Task: estimate the r²SCAN result for orthorhombic TiFePd$_{4}$ (space group Cmmm).
Answer: reflectance at 450 nm 64 %, reflectance at 550 nm 59 %, reflectance at 633 nm 61 % and reflectance at 650 nm 61 %

Q: What does HSE give for monoclinic Cs$_{4}$MoF$_{7}$ (space group C2/m)?
A: The magnitude of the largest Mo magnetic moment within atomic spheres is 1.72 Bohr magnetons.

Q: What does r2SCAN + SOC give for tetragonal BeSiSb$_{2}$ (space group I$\bar{4}$2d)?
A: The valence-band split-off energy is 0.59 eV, the spin-orbit-induced spin splitting in the valence band is 0.00 meV, the valence-band spin-splitting coefficient α is 0.11 eV Å and the SOC-induced conduction-band spin splitting is 0.00 meV.

Task: estimate the r2SCAN + SOC result for monoclinic WNi$_{5}$Rh$_{2}$ (space group C2/m).
Answer: magnetocrystalline anisotropy energy per unit volume 0.72 MJ/m³ and magneto-crystalline anisotropy energy E$_{MCA}$ 0.14 meV per magnetic atom

Task: estimate the r²SCAN result for monoclinic YZr$_{5}$ (space group Cm).
Answer: principal EFG component V$_{zz}$ at the Y site -4.96 ×10²¹ V/m² and electric field gradient asymmetry η at the yttrium nucleus 0.54

Q: What does r²SCAN give for orthorhombic ordered Hf$_{0.5}$Ti$_{0.5}$TaB$_{2}$ (space group Pmm2)?
A: The B–B nearest-neighbor distance is 1.85 Å, the Ti–B nearest-neighbor distance is 2.39 Å, the Ta–B nearest-neighbor distance is 2.40 Å and the Hf–B nearest-neighbor distance is 2.45 Å.

Q: What does r²SCAN give for LiCe2Ir4Si3 (space group P-4m2)?
A: The avg. Bader charge (Li) is 0.84 e, the avg. Bader charge (Ce) is 1.62 e, the avg. Bader charge (Ir) is -1.68 e and the avg. Bader charge (Si) is 0.89 e.

Task: estimate the r2SCAN+rVV10 result for monoclinic CsAlP$_{2}$Se$_{3}$S$_{4}$ (space group C2).
Answer: atomic volume 26.8 Å^3/atom

Q: What does r²SCAN give for CsRb2PuF6 (space group P21/c)?
A: The elastic modulus c$_{46}$ is 0.5 GPa.

Q: What does r²SCAN give for orthorhombic Sr$_{2}$Ca$_{2}$Mg$_{3}$ (space group Cmmm)?
A: The g(E$_{F}$) is 0.79 per eV per atom.

Q: What does r²SCAN give for rhombohedral Ce$_{4}$Pa$_{3}$UN$_{8}$ (space group R$\bar{3}$m)?
A: The atomic volume is 15.7 Å^3/atom.

Task: estimate the r²SCAN result for hexagonal YAuGa (space group P$\bar{6}$m2).
Answer: free-carrier plasma frequency 3.90 eV, rms electron group velocity at E$_{F}$ 6.40 ×10⁵ m/s, product of electrical resistivity ρ and carrier mean free path λ 22.3 ×10⁻¹⁶ Ω m², smallest principal plasma frequency 3.74 eV, largest intraband plasma frequency 4.20 eV and resistivity × MFP along the best axis 16.6 ×10⁻¹⁶ Ω m²

Q: What does HSE give for monoclinic KMnH$_{2}$BP$_{2}$O$_{9}$ (space group P2$_{1}$/c)?
A: The magnitude of the largest Mn magnetic moment within atomic spheres is 4.25 Bohr magnetons.

Q: What does r2SCAN + SOC give for cubic Mg$_{3}$MnNi$_{2}$ (space group Fd$\bar{3}$m)?
A: The spin magnetisation is 0.51 T.

Task: estimate the r2SCAN+rVV10 result for tetragonal BiF$_{5}$ (space group I4/m).
Answer: mean atoms-in-molecules (AIM) basin volume for Bi 11.7 Å³ and mean atoms-in-molecules (AIM) basin volume for F 14.5 Å³

Task: estimate the r²SCAN result for monoclinic Ca$_{2}$CuAu (space group P2$_{1}$/m).
Answer: calculated energy gap 0.00 eV